First-principles data

Compound & Space group & Functional & Remark & Result \\
\hline
CsI2 & C2/m & r²SCAN & - & mean distance from the I site to its first shell of neighbours 3.089 Å \\
SrAlSi2 & P-3m1 & SG4 & doubtful & density of states within about 0.2 eV of the Fermi level 0.236 states/eV per atom \\